First-principles data

* Ti4CoCu3 [P4mm], Mo substituting for Ti (site 1 of 3), 1 in 16: BEEF-vdW (remark: doubtful: it includes the strain energy of another functional's geometry) substitution energy 0.3 eV
* Ni2CuAl3 [P4/mmm], Mn substituting for Cu, 1 in 4: PET-OMat-S (machine-learned potential) substitution energy 0.0 eV
* Pd3NiSi4 [Pm], Zn substituting for Si (site 2 of 4), 1 in 16: r²SCAN+SOC (remark: doubtful: it includes the strain energy of another functional's geometry) substitution energy -0.2 eV
* Na2ScTlCl6 [R3], neutral Cl interstitial, 40-atom cell: WC calculated largest Eg near the Fermi energy 2.452 eV, calculated electronic gap between occupied and empty levels 0.162 eV
* Pb2CdI6 [P-31m, trigonal]: HSE12 calculated minimum direct band gap 3.552 eV
* Hf2PtSi2 [P4/mbm], (100) surface, 12.6 Å film: PBEsol N(E) within ~0.2 eV of EF 0.459 states/eV per atom
* RbGeF2Cl [P21/m, monoclinic], (010) face, 18.0 Å thin film: r²SCAN-L E_vac − E_VBM 6.0 eV
* Pt3Pd2, (110)-oriented slab, film thickness ~8 Å, {100}-oriented with respect to the parent cubic axes, Au in place of the outermost Pd: HSE06 calculated band-gap energy 0.0 eV
* Bi4Sb2SeTe8 [Cm, monoclinic]: rev-vdW-DF2 V/N 34 Å^3/atom
* Mn2RuC6N6 [P-31m, trigonal], Ru_Mn^{0}, 30 atoms per supercell: PBEsol cell spin magnetic moment 5 μB, maximum site-projected spin moment 4.389 μB
* LaYPd5Ga2 [P4/mmm, tetragonal], Pb_Ga, 1 in every 8 substituted: r²SCAN unit-cell edge length a 4.295 Å, c-axis length 9.215 Å, average bond length at the dopant site (5 nearest neighbors) 2.690 Å, volume change per atom 1.977 %
* Hf4NiSi [P4/mcc, tetragonal]: PBEsol lowest optical-branch frequency at the BZ center (negative for an imaginary mode) 84.73 cm^-1
* Ag2SiSe3 [P21/c, monoclinic]: N12 electron band mass 0.15 mₑ
* SnSi3 [Cm, monoclinic]: r²SCAN unit-cell edge length a 8.068 Å, b-axis lattice constant 13.28 Å, c-axis length 4.031 Å
* AgAuAl2O4 [P-6m2, hexagonal], (11-20) face, 7.2 Å thin film: HSE12s electron affinity χ 3.2 eV
* NiPtO3 [R-3, rhombohedral]: r²SCAN (remark: not the ground state) unit-cell edge length a 5.152 Å, c-axis length 13.70 Å, density 9.549 g/cc, nearest-neighbor distance averaged over all atoms 1.994 Å, shortest interatomic distance d_min 1.988 Å
* Sc4CuAg5 [Cmmm, orthorhombic]: r²SCAN density 6.984 g/cc, nearest-neighbor distance averaged over all atoms 2.883 Å, unit-cell edge length a 4.899 Å, b-axis lattice constant 15.51 Å, c-axis length 4.898 Å, mean Ag–neighbor distance (14 nearest neighbors) 3.082 Å
* Ba4In4As3P [Pm, monoclinic]: HSE06 (remark: doubtful: it includes the strain energy of another functional's geometry) E_f -0.9 eV atom⁻¹
* KSmPdO3 [C2/m, monoclinic], (100) face, 6.3 Å thin film: PBEsol+SOC magnetization M 0.8 μB per atom
* Zr2PtNi3Si4 [P-4m2, tetragonal]: r²SCAN+rVV10 N(E) within ~0.4 eV of EF 0.433 states/eV per atom
* barium metatitanate (BaTiO3) [P21/m, monoclinic], Cs_Ba, 1 in every 6 substituted: BEEF-vdW calculated largest Eg near the Fermi energy 2.845 eV, calculated electronic gap between occupied and empty levels 0.937 eV [measured: undoped BaTiO3 (P4mm): band gap 3.1 eV (bulk)]
* MgPb2SnSe4 [C2/m, monoclinic], (010) face, 6.3 Å thin film: PBEsol surface energy γ 0.6 J m-2
* HfNb2Mo3N6 [P312, trigonal], W_Nb (site 2 of 2), 1 in every 6 substituted: r²SCAN unit-cell edge length a 5.030 Å, c-axis length 5.754 Å, average bond length at the dopant site (6 nearest neighbors) 2.193 Å, volume change per atom -0.425 %
* Sc3SeTeS [C2/c, monoclinic]: MS0 calculated band-gap energy 0.0 eV
* MnPt4Ni5 [P4/m, tetragonal]: PBEsol N(E) within ~0.2 eV of EF 1.418 states/eV per atom, DOS spin polarization near EF -24.03 %, GH 95.76 GPa, Hill Young's modulus EH 251.9 GPa, C11 346.5 GPa, C12 170.3 GPa
* BaLaCuO4 [I4mm], neutral Cu vacancy, 35-atom cell: PBEsol N(E) within ~0.4 eV of EF 0.275 states/eV per atom
* NaLuSe2 [R-3m, rhombohedral]: r²SCAN V/N 25 Å^3/atom
* TiSi2O6 [Cc]: r²SCAN electron band mass 6.42 mₑ
* Sc6Ru5Sn [Immm, orthorhombic], (001) face, 20.3 Å thin film: r²SCAN+D3(BJ) N(E) within ~0.2 eV of EF 0.621 states/eV per atom
* MgZrNi2 [Amm2], (010) surface, 5.0 Å film: r²SCAN surface energy γ 1.8 J m-2
* In3GaAlSb5 [Imm2, orthorhombic], (100) face, 6.8 Å thin film: PBEsol surface energy γ 0.5 J m-2
* Fe3As [Pm-3m], (111) surface, 8.3 Å film: PBEsol nearest-neighbor distance averaged over all atoms 2.486 Å, separation of the film's two opposite outermost atomic planes 6.603 Å, shortest interatomic distance d_min 2.468 Å